With SevenNet-l3i5 (machine-learned potential), we obtain for MnCuP4 (space group P2/m, monoclinic) a bulk modulus B of 125 GPa.

With PET-MAD-S 1.6+D3(BJ) (machine-learned potential), we obtain for Li2HgSiS2Se2 (space group Fmm2) a bulk modulus B of 42 GPa.

With DFT-PBEsol, we obtain for Au2InAlTe4 (space group I-4, tetragonal) a bulk modulus B of 53 GPa.

With PET-OMAD-S+D3(BJ) (machine-learned potential), we obtain for Pb2MgI6 (space group P-31m, trigonal) a bulk modulus B of 19 GPa.

Calculations on Ti2PdN (space group R3m) with PET-OMAD-S (machine-learned potential) yield a bulk modulus B of 189 GPa.

With DFT-PBEsol, we obtain for Rb2Au2HfS4 (space group C222, orthorhombic) a bulk modulus B of 32 GPa.

With DFT-PBEsol, we obtain for MgRuAs (space group P-62m, hexagonal) a bulk modulus B of 145 GPa.

Calculations on Sr4N2HI (space group R-3m) with DFT-PBEsol yield a bulk modulus B of 45 GPa.

With DFT-PBEsol, we obtain for TiCoAl2 (space group P4/mmm, tetragonal) a bulk modulus B of 146 GPa.

With PET-MAD-S 1.6 (machine-learned potential), we obtain for BeCdGeTe4 (space group I-4, tetragonal) a bulk modulus B of 34 GPa.

Calculations on BaAuAl2Ge (space group I4mm, tetragonal) with DFT-HSE06 yield a bulk modulus B of 67 GPa.

Calculations on Ga2AlBSb4 (space group P-42m, tetragonal) with PET-OMat-S (machine-learned potential) yield a bulk modulus B of 55 GPa.